DFT results

[r2SCAN ΔSCF on r2SCAN+rVV10 geometries] adsorbate-free Mo(110), C atom (bonded to O and Co, and to 3 Mo of the surface; one of 4 alike) of intact adsorbed dicobalt hexacarbonyl tert-butylacetylene, surface concentration Γ = 0.65 nm⁻² (remark: not checked against measurements; partly dissociated, with a bond stretched by over 18%): core-level C 1s binding-energy shift (relative to C bonded to O and Co in gaseous CCTBA, a mean over 6 such atoms, after adding the adsorbate-free surface's work function) = -3.98 eV, initial-state part of the C 1s shift (relative to C bonded to O and Co in gaseous CCTBA, a mean over 6 such atoms, after adding the adsorbate-free surface's work function) = -0.60 eV, final-state (screening) part of the C 1s shift (relative to C bonded to O and Co in gaseous CCTBA, a mean over 6 such atoms, after adding the adsorbate-free surface's work function) = -3.38 eV
[PBEsol ΔSCF on r2SCAN+rVV10 geometries] Ir(111), with a quarter layer of O in fcc hollows (2×2), C atom (in C10H28N5Ta; bonded to 3 H and N; one of 9 alike) of reacted Ta(NMe2)5 (split into C10H28N5Ta (on Ir and O) and 2 × H (on Ir)), coverage 0.98 per nm² (remark: not checked against measurements; other products may be lower): C 1s XPS chemical shift vs. C bonded to 3 H and N in gas-phase Ta[N(CH3)2]5 (adsorbate-free surface work function added) = 0.63 eV
[HSE06 ΔSCF on r2SCAN+rVV10 geometries] hydroxylated α-Al2O3(0001), with 15.3 bridging OH per nm², C atom (in a molecule with no bond to the surface; bonded to O and 3 C; one of 4 alike) of intact adsorbed Hf(OtBu)4, coverage 0.73 per nm² (remark: not checked against measurements): core-level C 1s binding-energy shift (relative to C bonded to O and 3 C in gaseous Hf(OtBu)4) = -0.65 eV
[HSE06 ΔSCF on r2SCAN+rVV10 geometries] OH-terminated amorphous SiO2 (4.1 OH nm⁻²), C atom (in C2H5OSb; bonded to 3 H and C) of the adsorbed product of the step O-H* + O-Sb(OEt)2* → (O)2Sb(OEt)* + EtOH (earlier: Sb(OEt)3 binds at O-H and loses OEt as EtOH), surface concentration Γ = 0.69 nm⁻² (remark: not checked against measurements; one small patch, and a learned potential made the glass; the surface is metastable, as it has a lower form; the product may have lower forms; less sure, as electrons probably drifted into a level that the hole pulls down): core-level C 1s binding-energy shift (relative to C bonded to 3 H and C in gaseous Sb(OEt)3) = -0.20 eV
[r2SCAN ΔSCF on r2SCAN+rVV10 geometries] hydroxylated monoclinic ZrO2(-111), with 4.5 bridging OH per nm², C atom (bonded to H, 2 C and Mg; one of 5 alike) of intact adsorbed MgCp2, coverage 0.75 per nm² (remark: not checked against measurements; partly dissociated, with a bond stretched by over 18%; a bond of the surface opens): shift in carbon 1s binding energy from that of carbon bonded to H, 2 C and Mg in gaseous bis(cyclopentadienyl)magnesium = -1.87 eV, initial-state contribution to the C 1s core-level shift relative to C bonded to H, 2 C and Mg in gaseous MgCp2 = -0.59 eV, screening contribution to the C 1s CLS with respect to C bonded to H, 2 C and Mg in MgCp2(g) = -1.28 eV
[RPBE ΔSCF on r2SCAN+rVV10 geometries] adsorbate-free Al(111), C atom (in C6H7; bonded to H and 2 C, and to Al of the surface; one of 4 alike) of reacted Pt(MeCp)Me3 (split into C3H9Pt (on Al) and C6H7 (on Al)), surface concentration Γ = 0.91 nm⁻² (remark: not checked against measurements; other products may be lower): core-level C 1s binding-energy shift (relative to C bonded to H, 2 C and Pt in gaseous Pt(MeCp)Me3, a mean over 4 such atoms, after adding the adsorbate-free surface's work function) = -1.22 eV
[r2SCAN ΔSCF on r2SCAN+rVV10 geometries] β-Si3N4(0001) (6.0 NH2/nm², 6.0 NH/nm²), C atom (in C4H13N2Si; bonded to 2 H, N and C; one of 2 alike) of the adsorbed product of the step N-SiH2(NEt2)* + NH2 → N-SiH(NH2)(NEt2)* + H (earlier: SiH2(NEt2)2 binds at N-H and loses NEt2 as HNEt2), surface concentration Γ = 0.67 nm⁻² (remark: not checked against measurements; the product may have lower forms): C 1s CLS relative to the free SiH2(NEt2)2 molecule, C bound to 2 H, N and C = -1.22 eV, initial-state part of the C 1s shift (relative to C bonded to 2 H, N and C in gaseous SiH2(NEt2)2) = -0.35 eV, final-state (screening) part of the C 1s shift (relative to C bonded to 2 H, N and C in gaseous SiH2(NEt2)2) = -0.87 eV
[PBEsol ΔSCF on r2SCAN+rVV10 geometries] Ru(0001), with a quarter layer of O in hcp hollows (2×2), C atom (bonded to H, 2 C and Ru; one of 5 alike) of intact adsorbed (benzene)(1,3-cyclohexadiene)ruthenium, coverage 0.99 per nm² (remark: not checked against measurements; partly dissociated, with a bond stretched by over 18%; at best metastable, as a reacted form is lower): core-level C 1s binding-energy shift (relative to C bonded to H, 2 C and Ru in gaseous Ru(C6H6)(chd), a weighted mean over 10 such atoms, after adding the adsorbate-free surface's work function) = -0.09 eV
[r2SCAN ΔSCF on r2SCAN+rVV10 geometries] F-terminated m-HfO2(-111) (18.3 F nm⁻²), C atom (bonded to 2 H and 2 C; one of 2 alike) of intact adsorbed BuSH, surface concentration Γ = 0.76 nm⁻² (remark: not checked against measurements; the surface is metastable, as it has a lower form; a bond of the surface opens): core-level C 1s binding-energy shift (relative to C bonded to 2 H and 2 C in gaseous BuSH, the lower in binding energy of 2 such) = -0.02 eV, initial-state part of the C 1s shift (relative to C bonded to 2 H and 2 C in gaseous BuSH, the lower in binding energy of 2 such) = 0.73 eV, final-state (screening) part of the C 1s shift (relative to C bonded to 2 H and 2 C in gaseous BuSH, the lower in binding energy of 2 such) = -0.75 eV
[PBEsol ΔSCF on r2SCAN+rVV10 geometries] hydroxylated (0001) surface of wurtzite ZnO with 5.6 bridging OH groups per nm², C atom (in C6H15InN; bonded to 2 H, C and In) of the adsorbed product of the step O-H* + InMe2(dmp) → O-InMe(dmp)* + CH4 (dmp = 3-dimethylaminopropyl), surface concentration Γ = 0.92 nm⁻² (remark: not checked against measurements; the slab has an unscreened polarization field; the product may have lower forms): core-level C 1s binding-energy shift (relative to C bonded to 2 H, C and In in gaseous InMe2(dmp)) = -1.65 eV
[all-electron r2SCAN ΔSCF on r2SCAN+rVV10 geometries] gaseous carbon dioxide (CO2), C atom (bonded to 2 O), isolated molecule: shift in C 1s core ionisation energy relative to carbon attached to 4 H in CH4 gas = 6.70 eV
[PBEsol ΔSCF on r2SCAN+rVV10 geometries] fluorinated bixbyite In2O3(111) at a bridging F coverage of 3.4 nm⁻², C atom (in C5HF6O2; bonded to H and 2 C) of reacted hexafluoroacetylacetone (enol) (split into C5HF6O2 (on In) and H (on O)), surface concentration Γ = 0.56 nm⁻² (remark: not checked against measurements; other products may be lower): C 1s core-level shift relative to C bonded to H and 2 C in gas-phase Hhfac = -1.39 eV
[HSE06 ΔSCF on r2SCAN+rVV10 geometries] clean Ge(100)-p(2×2) with buckled dimers, C atom (bonded to 3 H and Al; one of 2 alike) of intact adsorbed AlMe2(OiPr), surface concentration Γ = 0.78 nm⁻² (remark: not checked against measurements): C 1s CLS (reference: C bonded to 3 H and Al in AlMe2(OiPr) gas) = -1.65 eV
[PBEsol ΔSCF on r2SCAN+rVV10 geometries] GaN(10-10) (clean surface), C atom (bonded to 2 H and C, and to N of the surface) of intact adsorbed C2H4, surface concentration Γ = 1.01 nm⁻² (remark: not checked against measurements): C 1s core-level shift with respect to C bound to 2 H and another C in gaseous C2H4 = -0.62 eV
[all-electron r2SCAN ΔSCF on r2SCAN+rVV10 geometries] gaseous propene, C atom (bonded to H and 2 C), isolated-molecule calculation: shift in C 1s core ionisation energy relative to carbon attached to 4 H in CH4 gas = -0.09 eV
[r2SCAN ΔSCF on r2SCAN+rVV10 geometries] adsorbate-free Cu(111), C atom (bonded to O and Co; one of 2 alike) of intact adsorbed Co2(CO)8, surface concentration Γ = 1.14 nm⁻² (remark: not checked against measurements; at best metastable, as a reacted form is lower; a charge-transfer final state, so the main line may lie higher): core-level C 1s binding-energy shift (relative to C bonded to O and Co in gaseous Co2(CO)8, a mean over 6 such atoms, after adding the adsorbate-free surface's work function) = -2.26 eV, final-state (screening) part of the C 1s shift (relative to C bonded to O and Co in gaseous Co2(CO)8, a mean over 6 such atoms, after adding the adsorbate-free surface's work function) = -2.23 eV
[RPBE ΔSCF on r2SCAN+rVV10 geometries] bare NiSi(010), in the setting Pnma, whose b is the shortest axis, C atom (in C6H18N3Sn; bonded to 3 H and N; one of 6 alike) of reacted Sn(NMe2)4 (split into C6H18N3Sn (on Ni and Si) and C2H6N (on Si)), coverage 0.44 per nm² (remark: not checked against measurements; the thin slab distorts; the surface is metastable, as it has a lower form; other products may be lower): work-function-corrected C 1s binding energy shift (adsorbate-free surface Φ added) from C bonded to 3 H and N in tetrakis(dimethylamido)tin(IV) vapour = -0.75 eV
[HSE06 ΔSCF on r2SCAN+rVV10 geometries] AlN(10-10) (clean surface), C atom (bonded to 3 H and C; one of 4 alike) of intact adsorbed Hf(NEtMe)4, surface concentration Γ = 0.59 nm⁻² (remark: not checked against measurements; partly dissociated, with a bond stretched by over 18%; at best metastable, as a reacted form is lower): C 1s core-level shift vs. C bound to 3 H and another C in gas-phase TEMAH = -0.25 eV
[r2SCAN ΔSCF on r2SCAN+rVV10 geometries] InP(110) (clean surface), C atom (bonded to 3 H and C; one of 2 alike) of intact adsorbed acetylacetone (enol), surface concentration Γ = 0.68 nm⁻² (remark: not checked against measurements): carbon 1s core-level shift relative to C bonded to 3 H and C in acetylacetone vapour, averaged over 2 such atoms = -0.60 eV, initial-state part of the C 1s shift (relative to C bonded to 3 H and C in gaseous Hacac, a mean over 2 such atoms) = 0.91 eV, final-state (screening) part of the C 1s shift (relative to C bonded to 3 H and C in gaseous Hacac, a mean over 2 such atoms) = -1.51 eV
[PBEsol ΔSCF on HSE06 geometries] nitrided SiO2/4H-SiC(11-20), C atom (bonded to 1 C at 1.58 Å and 3 Si at 1.91 to 1.93 Å; bonded to the added C; 2.1 Å into the 4H-SiC from the interface) at C on Si's site (charge 0; 0.9 Å into the 4H-SiC from the interface) in a stack (remark: atoms' shifts narrowly missed their lab check; one small model of the interface): EB(C 1s, with defect) − EB(C 1s, same atom without defect) = 0.57 eV, C 1s initial-state shift referenced to the same atom without the defect = 0.63 eV, core-hole screening contribution to the C 1s shift with respect to the same atom in the absence of the defect = -0.06 eV
[PBEsol ΔSCF on r2SCAN+rVV10 geometries] OH-terminated amorphous InGaZnO4 (6.9 OH nm⁻²), C atom (in C8H23N2Si; bonded to 3 H and C; one of 4 alike) of reacted SiH2(NEt2)2 (turned into C8H23N2Si (with H from the slab, on Ga and O)), surface concentration Γ = 0.43 nm⁻² (remark: not checked against measurements; one small patch, and a learned potential made the glass; the surface is metastable, as it has a lower form; other products may be lower): C 1s XPS binding-energy shift relative to C bonded to 3 H and C in gaseous bis(diethylamino)silane (BDEAS) = -0.42 eV